tetragonal RuPdGa$_{2}$(110) [#123] (4.3 Å thin film) was studied in r2SCAN+SOC, where its work function Φ equals 4.8 eV.